At the HSE06 level, BiAuO2 (P63/mmc) shows a theoretical band gap of 1.4 eV.